Calculated properties

BEEF-vdW on rev-vdW-DF2 geometries gives an ordered monolayer of the amine C12H27N (R-NH2 → RNH2*, R = dodecyl) on bare Re(0001) (remark: this kind of calculation missed its lab check) a packing density with the lowest energy per molecule (out of 3.81, 4.36 and 5.08) of 3.81 molecules/nm².
rev-vdW-DF2 predicts that atomic H on H-precovered Rh(211) (11.2 H/nm²) (1.07 nm² cell) has a net Bader charge on the adsorbate of -0.13 e, a work function change on adsorption of -0.02 eV and a highest harmonic wavenumber of the adsorbate of 1322 cm-1.
HSE06 on r2SCAN geometries predicts that an O atom (bonded to 2 In and 1 Ga; 3.37 Å from the defect) at an O vacancy (charge 0; the missing O was bonded to 3 Ga; nearest metals Ga at 1.4 Å, Ga at 1.9 Å, Ga at 2.3 Å, In at 3.4 Å and Ga at 3.7 Å) in a-In-Ga-O (cation ratio In:Ga = 1:1) (remark: such values missed their lab check; a learned potential made the glass) has a quadrupole coupling C_Q of ¹⁷O of 5.55 MHz.
PBEsol ΔSCF on HSE06 geometries gives an Al atom (bonded to 4 O at 1.69 to 1.82 Å; 2.8 Å from the defect's centre; 4.0 Å into the amorphous Al2O3 from the interface) at an O vacancy with added N (charge +4; spin moment 1 μB; 1.5 Å into the amorphous Al2O3 from the interface) in a stack of bilayer of a-Al₂O₃ on top of a-InGaZnO₄ (remark: atoms' shifts narrowly missed their lab check; one small model of the interface; the mean of any spin-split line; includes a wider rearrangement of the stack; an unsure alignment; atoms move off their sites; the frozen core made Al's shifts 12% off in test molecules) a core-level Al 2p binding-energy shift (relative to the same atom without the defect) of 0.96 eV.
rev-vdW-DF2 predicts that the reaction Ru(EtCp)(dmpd)* + O* → Ru(cyclo[C(CH2CH3)CCHCHCH])(dmpd)* + OH* on Ru(10-15) precovered with 5.9 O per nm² (1.69 nm² cell, dmpd: 2,4-dimethylpentadienyl) (remark: this method missed its lab check on clean surfaces' barriers; the layer rearranges into a higher form than its reference, and a lower one may exist; the barrier may be far too high, as the path may not begin at the reactant's lowest pose; the search may have missed a lower arrangement of the layer) has an activation barrier from the separately adsorbed reactants of 1.68 eV.
HSE06 on r2SCAN geometries predicts that an O atom (bonded to 1 In and 2 Ga; 3.30 Å from the defect) at interstitial H (charge +1; as a hydroxyl; nearest metals Ga at 2.2 Å, In at 2.6 Å, In at 2.6 Å, In at 2.7 Å and In at 2.7 Å) in amorphous In-Ga oxide (In:Ga = 3:1) (remark: such values missed their lab check; a learned potential made the glass) has a quadrupole coupling C_Q of ¹⁷O of 5.62 MHz.
binary-encounter-Bethe (BEB) theory on G0W0 levels//ωB97X-D3(BJ) predicts that gaseous GaF3(NHMe2) (name: (dimethylamine)trifluorogallium) (remark: not checked against measurements) has a total electron-impact ionization cross section at 15 eV of 0.380 Å², a total electron-impact ionization cross section at 20 eV of 2.84 Å², a total electron-impact ionization cross section at 30 eV of 7.25 Å², a total electron-impact ionization cross section at 50 eV of 11.8 Å², a total electron-impact ionization cross section at 70 eV of 13.5 Å² and a total electron-impact ionization cross section at 100 eV of 14.0 Å².
DD-r2SCAN gives Sb on Ga's site in zinc-blende GaP in F-43m (net spin 1 μB at charge +1 and 0 μB at charge 0) (remark: such values missed their lab check) a vertical emission energy if radiative (electron capture at charge +1) of 0.70 eV, a vertical photoionization energy (electron release from charge 0) of 1.20 eV, a vertical emission energy if radiative (hole capture at charge 0) of 1.15 eV and a vertical photoionization energy (hole release from charge +1) of 1.66 eV.
PBEsol ΔSCF on r2SCAN+rVV10 geometries gives an F atom (bonded to H, and to Hf of the surface; donating an H bond to F) of intact adsorbed HF on fluorinated (1̄11) facet of m-HfO₂ (θ_F = 18.3 nm⁻²) (coverage 0.76 per nm²) (remark: not checked against measurements; the surface is metastable, as it has a lower form; a bond of the surface opens) a core-level F 1s binding-energy shift (relative to F bonded to H in gaseous HF) of -0.80 eV.
PBE0-D3(BJ)//ωB97X-D3(BJ) predicts that the gas-phase protolysis MoH2Cp2 + CH3CH(CH3)OH → MoH(CH3CH(CH3)O)Cp2 + H2 (remark: the same calculation in ωB97M-V missed its lab check on transition metals' reaction enthalpies) has a reaction enthalpy at 298 K of 35.9 kJ/mol.
GGA-PBEsol gives Sr-doped polar orthorhombic Hf₀.₂₅Zr₀.₇₅O₂ (Pca2₁) with Sr on 3.12% of cation sites and charge-compensating vacancies on 1.56% of O sites (stress-free, one quasi-random Zr24Hf7SrO63 cell, uniform polarization reversal through the tetragonal structure) (remark: not checked against measurements) a switching barrier of 42.5 meV per formula unit, an energy of the reversed state relative to the start, with the dopants left in place of 24.7 meV per formula unit and a spontaneous polarization (half the charge switched along c) of 49.0 μC/cm².
r²SCAN gives a Cr substitutional on Zn in ZnSe (net spin 4 μB at charge 0 and 5 μB at charge -1) (remark: such barriers missed their lab check, and real ones can be far lower) a classical capture barrier from the configuration-coordinate curves (electron capture at charge 0) of 0.00 eV and a Marcus capture barrier (electron capture at charge 0) of 0.00 eV.
r2SCAN+rVV10 gives polar orthorhombic (Pca21) Hf0.5Zr0.5O2 with Ba on 6.25% of the cation sites and compensating vacancies on 3.12% of the O sites ((001) film at 0% biaxial strain, one quasi-random Hf15Zr15Ba2O62 cell, lowest unconstrained path found for polarization reversal in 32 formula units) a volume per cation site (at the transition state) of 34.03 Å³ and a calculated band gap (at the transition state) of 4.3 eV.
RPBE//r2SCAN+rVV10 gives the reaction O-Pd(acac)* + H2 → O-PdH* + Hacac (co-reactant's ligand exchange; following O-H* + Pd(acac)2 → O-Pd(acac)* + Hacac; the grafted Pd is bonded to one O and one OH of the surface) on OH-terminated α-cristobalite SiO₂(101) with 4.9 OH nm⁻² as single silanols (1.63 nm² cell) (remark: not checked against measurements) an adsorption energy before reaction (negative if bound) of 0.07 eV, a reaction energy (from the separated reactants to the separated products) of 0.52 eV, a reaction energy (from the separated reactants to the adsorbed products, before desorption) of 0.46 eV and a desorption energy of the gaseous product of 0.06 eV.
RPBE on r2SCAN+rVV10 geometries predicts that a zero-bias MIM junction of FE Hf₀.₅Zr₀.₅O₂(001) (Pca2_1) with Mo(110) on both sides (8 cation planes thick, ordered alloy, bcc Mo strained to fit the film, abrupt single-domain model, polarization counted from cubic fluorite, with W in place of all the outermost cations and 1 O added for each outermost cation at its top interface, polarized away from the top interface) (remark: not checked against measurements; the film became distorted at an interface) has a shift of the top interface's electron barrier from the stoichiometric interface's of 0.77 eV.
ωB97M-V//ωB97X-D3(BJ) gives the reactant complex of the gas-phase abstraction SiH(N(CH3)2)3 + Br → Si(N(CH3)2)3 + HBr (doublet) (remark: not checked against measurements) an enthalpy at 298 K relative to the separated reactants of -49.9 kJ/mol.
rev-vdW-DF2 on r2SCAN+rVV10 geometries predicts that the reaction Si-N + CH3OH → Si-OCH3 + H-N of one molecule with one Si-N bond in amorphous SiBCN containing 8 atomic percent hydrogen (modeled as Si₂₈B₂₄N₅₄C₈H₁₀) (lowest found in a search over such bonds) (remark: barely checked against measurements; the glass is a bond-switching model; this glass's gap and easiest reactions may be those of defects; probably about 0.2 eV too low, to judge by coupled cluster on molecules) has a transition-state energy (relative to the free gas and the empty glass) of -0.49 eV.
rev-vdW-DF2 predicts that SiH₃ adsorbed on silicon-terminated CoSi₂(111) with a precoverage of 3.4 ethylcyclopentadienyl per nm² (1.49 nm² cell) (remark: this method missed its lab check on clean surfaces; the surface itself rearranges; the layer has a lower arrangement that the search missed) has a formation energy (against SiH4(g) and H2(g)) of -0.64 eV.
LAK on r2SCAN geometries predicts that an O atom (bonded to 1 In and 2 Ga; 3.66 Å from the defect) at an O vacancy (charge 0; the missing O was bonded to 1 In and 2 Ga; nearest metals Ga at 1.6 Å, Ga at 2.1 Å, In at 2.2 Å, Ga at 3.0 Å and Ga at 3.3 Å) in amorphous In-Ga oxide (In:Ga = 1:5) (remark: such values missed their lab check; a learned potential made the glass) has a quadrupole coupling C_Q of ¹⁷O of 4.95 MHz.
CCSD(T)//ωB97X-D3(BJ) predicts that electron attachment to an isolated Mo(SiH₃)F₅ molecule with dissociation into neutral MoF₅ and the SiH₃⁻ anion (remark: not checked against measurements; some of this molecule's thresholds have a large triples correction) has a thermochemical threshold energy at 0 K of -0.37 eV.
RPBE//rev-vdW-DF2 gives the reaction Ir(C2H4)2(Cp)* → Ir(cyclo[CCHCHCHCH])(C2H4)2* + H* on Ir(211) precovered with 1.6 (Cp) per nm² (1.82 nm² cell) an energy of the transition state relative to the gas-phase reactant of 1.21 eV and an energy of the transition state less that on the clean surface, both relative to the gas of 2.14 eV.
LC-ωPBE-D3(BJ)/SMD//B3LYP-D4 predicts that the aqueous cleavage of the Si-Si bond of Si(SiH3)3-SiH3 (a cluster model of silicon) by HF with H3O⁺ (3 further explicit waters, etchant at 1 mol/L, its parts already together, an alternative to the lowest path found, dissociative path) (remark: this method missed its lab check) has a Gibbs energy barrier at 25 °C (largest rise from the reactants or any minimum reached first) of 196.3 kJ/mol.
HSE06 at r2SCAN's lattice gives an Al substitutional on La in A-type La₂O₃ (charge +1, C1 but nearly Cs symmetry) a mean distance from Al to 4 O neighbours (for the defect's Al) of 1.799 Å.
rev-vdW-DF2 predicts that adsorbed SiH₃Cl on Sc–Si-terminated ScSi(010) (lattice constants ordered c < a < b) (remark: this method missed its lab check on binding energies; some starts fell apart, so it may be short-lived) has a harmonic free energy of adsorption at 10 Pa (200 °C) of -0.12 eV, a harmonic free energy of adsorption at 10 Pa (300 °C) of 0.13 eV and a harmonic free energy of adsorption at 10 Pa (400 °C) of 0.38 eV.
ωB97M-V/SMD//B3LYP-D4 with 12 explicit outer waters predicts that the acid dissociation [Cr(C₂H₄NO₂)(H₂O)₄]²⁺ ⇌ [Cr(C₂H₄NO₂)(OH)(H₂O)₃]⁺ + H⁺ in water (ligand, in any protonation state: glycinate) (remark: this method missed its lab check; the method's mean absolute error on like measurements is 1.6 log units) has a pKa at 25 °C of 3.2 and a standard Gibbs energy of reaction at 25 °C of 18.3 kJ/mol.
r²SCAN predicts that a Si dangling bond (backed by two Si and one Ge, a model of the Pb1 centre) near the interface of SiO₂ on pseudomorphic Si₀.₇₅Ge₀.₂₅(001) with the in-plane lattice constant of Si (1.0 Å into the Si0.75Ge0.25 from interface 1, total charge 0, reaction: Si-Cl + H2O → Si-OH + HCl) (remark: one path at one site in one model; an end point may not be fully relaxed; only H's modes are counted, with one too many at the saddle; not checked against measurements) has a zero-point correction to the forward barrier (with hydrogen) of 0.003 eV, a zero-point correction to the forward barrier (with deuterium) of 0.002 eV, a zero-point correction to the reverse barrier (with hydrogen) of 0.108 eV, a zero-point correction to the reverse barrier (with deuterium) of 0.076 eV, a zero-point correction to the reaction energy (with hydrogen) of -0.105 eV and a zero-point correction to the reaction energy (with deuterium) of -0.074 eV.
HISS predicts that the H-Ga pair (Hᵢ–Ga_As) in GaAs (net spin 0 μB at charge +1 and 1 μB at charge 0) (remark: the spin is unsure; such barriers missed their lab check, and real ones can be far lower) has a Marcus capture barrier (electron capture at charge +1) of 0.43 eV, a classical capture barrier from the configuration-coordinate curves (hole capture at charge 0) of 0.00 eV and a Marcus capture barrier (hole capture at charge 0) of 0.01 eV.
r2SCAN+rVV10 gives a vacancy of B beside O on N's site in free-standing monolayer h-BN (remark: not checked against measurements) a binding energy (positive if they attract) (between neutral defects) of 6.14 eV.
r²SCAN gives an O atom (bonded to 3 In; 3.75 Å from the defect) at an O vacancy holding two H (charge +2; as one H on metal and a hydroxyl; the missing O was bonded to 3 In; nearest metals In at 1.9 Å, In at 2.2 Å, In at 2.7 Å, In at 3.1 Å and In at 3.3 Å) in amorphous In-Zn oxide (In:Zn = 5:1) (remark: not checked against measurements; a learned potential made the glass; without the cell's charged background, about 0.2 eV higher per unit of positive charge; with the core hole its sign may differ) an initial-state O 1s binding-energy shift (relative to its element's mean in the defect-free film) of -0.56 eV and an initial-state O 1s binding-energy shift (relative to the same atom without the defect) of 0.01 eV.
r2SCAN with half a core hole gives an O atom (of a hydroxyl; neighbours In at 2.21 Å (which has 5 O), In at 2.26 Å (6 O), In at 2.37 Å (6 O); H at 0.966 Å; 0.97 Å from the defect) at interstitial H (charge +1; as a hydroxyl; nearest metals Ga at 2.7 Å, In at 2.8 Å, In at 2.8 Å, In at 2.8 Å and Zn at 2.9 Å) in non-crystalline In–Ga–Zn oxide with [In]:[Ga]:[Zn] = 3:1:2 (remark: such values missed their lab check; a learned potential made the glass; includes a lasting rearrangement of the glass) a shift of the onset of the O K-edge absorption (relative to the same atom without the defect) of 1.54 eV and a shift of the centroid of the O K-edge absorption (relative to the same atom without the defect) of 1.43 eV.
GGA-PBEsol predicts that a Zn substitutional on Ta in B1 TaC (remark: not checked against measurements) has a change in formation energy at a hydrostatic volume change of -1.5% of -18 meV, a change in formation energy at a hydrostatic volume change of +1.5% of 11 meV, a change in formation energy at -2% biaxial strain in the (001) plane of -101 meV, a change in formation energy at +2% biaxial strain in the (001) plane of -23 meV, a change in formation energy at -1% strain under uniaxial stress along [100] of -16 meV and a change in formation energy at +1% strain under uniaxial stress along [100] of -3 meV.
HSE06 ΔSCF on r2SCAN geometries gives the vacancy-Sr pair (V_O–Sr_Hf) in ordered Hf₀.₅Zr₀.₅O₂ in Pc (polar orthorhombic phase, Hf and Zr in alternate (001) planes, charge 0, on the O site with 2 Hf at 2.04 to 2.13 Å and 1 Zr at 2.17 Å, atom: O with 2 Zr at 2.09 to 2.21 Å, 1 Hf at 2.12 Å and 1 Sr at 2.51 Å, 2.5 Å from the defect) (remark: such values missed their lab check) a core-level O 1s binding-energy shift (relative to the same site in the perfect crystal) of -0.62 eV and a core-level O 1s binding-energy shift (relative to the mean over O's sites in the perfect crystal) of -0.37 eV.